Computed values

| Compound | Case | Theory | Remark | Result |
|---|---|---|---|---|
| near-interface Si dangling bond with three Si back-bonds at HfSiO₄/Si(001) | 0.6 Å into the Si from interface 1, the upper (001) face of Si against HfSiO4, total charge 0, reaction: Si• + H2 → Si-H + H | HSE06 | one path at one site in one model; the released atom ends up bonded, not free; this method missed its lab check | forward activation energy 1.07 eV |
| Si3≡C• dangling bond near the Al₂O₃/4H-SiC(0001) interface | 1.0 Å into the 4H-SiC from interface 2, the C face, (000-1), of 4H-SiC against Al2O3, total charge 0, reaction: among the atoms of C• + H2, a step that breaks C-H and Al-H and forms C-H, Al-H and Al-H | r2SCAN | one path at one site in one model; a more direct path may be much lower; an end point may not be fully relaxed; more than one step, with one saddle converged; the path dips below its start; the same calculation in HSE06 missed its lab check | forward activation energy 0.23 eV |
| Ga DB backed by three N atoms near the interface of Si₃N₄ with the polar faces of Al₀.₂₅Ga₀.₇₅N | 0.6 Å into the Al0.25Ga0.75N from interface 1, the metal face, (0001), of Al0.25Ga0.75N against Si3N4, total charge 0, reaction: among the atoms of Ga• + HF, a step that breaks Al-H and N-H and forms H-H | r²SCAN+rVV10 | one path at one site in one model; a more direct path may be much lower; a carrier stays in the bands, so the reacting atoms have another charge; not checked against measurements | forward activation energy 0.94 eV; E_TS − E_FS 0.05 eV |
| Si DB (SiO2≡Si•) near the SiO₂/strained Si₀.₇₅Ge₀.₂₅(110) interface (Si₀.₇₅Ge₀.₂₅ lattice-matched to Si) | 1.4 Å into the amorphous SiO2 from interface 1, total charge -1, reaction: Si-H + H in a bond of the channel → bare Si + H2 | HSE06 | one path at one site in one model; the bonds that change differ from those named; this method missed its lab check | forward activation energy 2.16 eV |
| a regular Hf-O bond near the interface of amorphous HfO2 on amorphous InGa3Zn2O8 | 3.0 Å into the amorphous HfO2 from interface 1, total charge 0, reaction: Hf-O + H2O → Hf-OH + H-O | r2SCAN | one path at one site in one model; a route with other bond changes is lower; may include a change elsewhere in the stack; the reactants have a lower arrangement; not checked against measurements | forward activation energy 1.09 eV |
| normal near-interface C-C bond in model 4 of the polar-face SiO₂/4H-SiC stack | 1.1 Å into the 4H-SiC from interface 1, the Si face, (0001), of 4H-SiC against SiO2, total charge +1, reaction: among the atoms of C-H-C, a step that breaks C-H and forms C-C and O-H | HISS | one path at one site in one model; a more direct path may be much lower; not checked against measurements | forward activation energy 1.62 eV |
| N dangling bond bonded to three Ga, close to the interface of Si₃N₄ on polar GaN faces | 0.8 Å into the GaN from interface 2, the N face, (000-1), of GaN against Si3N4, total charge 0, reaction: N• + H2 → N-H + H | HSE06 | one path at one site in one model; the released atom ends up bonded, not free; the reactants have a lower arrangement; not checked against measurements | forward activation energy 0.24 eV |
| silicon dangling bond with three oxygen neighbors close to the interface of nitrided SiO₂ with Si(001) | 5.8 Å into the amorphous SiO2 from interface 1, total charge 0, reaction: Si• + H2 → Si-H + H | HISS | one path at one site in one model; the same calculation in HSE06 missed its lab check | forward activation energy 0.41 eV; E_TS − E_FS 0.29 eV; E_FS − E_IS 0.13 eV |
| vacant O site near the interface of amorphous Al₂O₃ on bixbyite-phase In₂O₃(001) | 4.8 Å into the bixbyite In2O3 from interface 2, total charge 0, reaction: the O vacancy + H2 → 2 H on its cations | r²SCAN+rVV10 | one path at one site in one model; not checked against measurements | forward activation energy 0.63 eV; E_TS − E_FS 1.38 eV; E_FS − E_IS -0.75 eV |
| O vacancy near the interface of SiO₂ deposited on the polar faces of GaN | 6.1 Å into the amorphous SiO2 from interface 1, the Ga face, (0001), of GaN against SiO2, total charge 0, reaction: Si-Si + H2O → Si-OH + H-Si | r2SCAN | one path at one site in one model; may include a change elsewhere in the stack; not checked against measurements | forward activation energy 0.95 eV; E_TS − E_FS 3.55 eV; E_FS − E_IS -2.60 eV |
| a regular Al-O bond near the interface of amorphous Al2O3 on amorphous InGaZn4O7 | 2.9 Å into the amorphous Al2O3 from interface 1, total charge 0, reaction: Al-O + H2O → Al-OH + H-O | r2SCAN | one path at one site in one model; the bonds that change differ from those named; more than one step, with one saddle converged; not checked against measurements | forward activation energy 1.20 eV; E_TS − E_FS 0.77 eV |
| regular Ga-O bond near the interface of amorphous SiO2 on β-Ga2O3(-201) | 0.0 Å into the β-Ga2O3 from interface 1, total charge 0, reaction: Ga-O + H2 → Ga-H + H-O | HISS | one path at one site in one model; the bonds that change differ from those named; not checked against measurements | forward activation energy 0.05 eV; E_TS − E_FS 1.14 eV; E_FS − E_IS -1.09 eV |
| an O vacancy near the interface of amorphous La2O3 on amorphous SiO2 | 0.5 Å into the amorphous La2O3 from interface 1, total charge +2, reaction: H in the O vacancy + H on a nearby anion → the vacancy + H2 | HISS | one path at one site in one model; more than one step, with one saddle converged; not checked against measurements | forward activation energy 3.81 eV |
| In dangling-bond defect (two In–P back bonds, one In–O) in the interfacial region of Al₂O₃ on In-terminated InP(001) | 0.4 Å into the InP from interface 2, the lower cation-terminated (001) face of InP against Al2O3, total charge 0, reaction: In-H → bare In + H in a nearby bond | HSE06 | one path at one site in one model; the bonds that change differ from those named; not checked against measurements | forward activation energy 1.21 eV |
| near-interface Ge dangling bond with three Ge back-bonds at SiO₂/Ge(001) | 0.7 Å into the Ge from interface 1, total charge +1, reaction: Ge-H + H on an anion → bare Ge + H2 | r2SCAN | one path at one site in one model; the reactants have a lower arrangement; not checked against measurements | forward activation energy 0.51 eV; E_FS − E_IS 0.25 eV |
| an O vacancy near the interface of amorphous Al2O3 on amorphous In3GaZn2O8 | 0.4 Å into the amorphous Al2O3 from interface 2, total charge +2, reaction: H in the O vacancy + H on a nearby anion → the vacancy + H2 | HSE06 | one path at one site in one model; not checked against measurements | forward activation energy 0.82 eV; E_TS − E_FS 0.31 eV; E_FS − E_IS 0.51 eV |
| host Al-O bond close to the interface of an amorphous Al₂O₃ film on amorphous InGaZnO₄ | 0.1 Å into the amorphous InGaZnO4 from interface 1, total charge 0, reaction: Al-O + H2 → Al-H + H-O | r2SCAN | one path at one site in one model; the bonds that change differ from those named; a doubtful saddle; no saddle lies above both ends; not checked against measurements | forward activation energy 1.68 eV; E_TS − E_FS 0.00 eV |
| oxygen vacancy near the a-HfO₂/a-InGaZnO₄ interface | 2.6 Å into the amorphous InGaZnO4 from interface 2, total charge +2, reaction: H in the O vacancy + H on a nearby anion → the vacancy + H2 | r2SCAN | one path at one site in one model; the H2 is bound to the site; a doubtful saddle; no saddle lies above both ends; not checked against measurements | forward activation energy 1.62 eV |
| Si dangling bond with two N and one O back bonds near the Si(001)/Si₂N₂O interface | 3.4 Å into the amorphous Si2N2O from interface 2, total charge 0, reaction: Si• + H2 → Si-H + H | LC-ωPBE | one path at one site in one model; the released atom ends up bonded, not free; an end point may not be fully relaxed; not checked against measurements | forward activation energy 0.85 eV |
| Ge_2O≡Ge dangling bond near the Ge(001)/Al₂O₃ interface | 0.3 Å into the Ge from interface 2, the lower (001) face of Ge against Al2O3, total charge 0, reaction: Ge• + HF → Ge-F + H | r²SCAN+rVV10 | one path at one site in one model; the released atom ends up bonded, not free; the start was held apart, and is no minimum; a doubtful saddle; no saddle lies above both ends; not checked against measurements | forward activation energy 0.00 eV |
| O vacancy near the interface of monoclinic HfO₂ with its (001) face on amorphous SiO₂ | 2.2 Å into the amorphous SiO2 from interface 1, total charge 0, reaction: among the atoms of Si-Si + a free H atom, a step that breaks Si-Si and Si-O and forms Si-H | RPBE | one path at one site in one model; a more direct path may be much lower; the start is hardly a minimum; not checked against measurements | forward activation energy 0.13 eV |
| near-interface Ge dangling bond with three Ge back-bonds at GeO₂/Ge(001) | 1.5 Å into the Ge from interface 2, total charge 0, reaction: Ge-H → bare Ge + H on a nearby anion | HISS | one path at one site in one model; not checked against measurements | forward activation energy 0.87 eV; E_TS − E_FS 0.25 eV; E_FS − E_IS 0.63 eV |
| Ga DB (As_2O back-bonded) near Al₂O₃/GaAs(001) with Ga termination | 0.8 Å into the GaAs from interface 1, the upper cation-terminated (001) face of GaAs against Al2O3, total charge 0, reaction: Ga-H + H′2 → Ga-H′ + HH′ | HISS | one path at one site in one model; the start was held apart, and is no minimum; a doubtful saddle; no saddle lies above both ends; not checked against measurements | forward activation energy 0.00 eV |
| regular silicon-silicon bond near the interface of Si₄O₅N₂ on Si(001) | 0.1 Å into the amorphous Si4O5N2 from interface 2, total charge 0, reaction: Si-Si + HF → Si-F + H-Si | HSE06 | one path at one site in one model; the reactants have a lower arrangement; not checked against measurements | forward activation energy 1.56 eV; E_FS − E_IS 0.43 eV |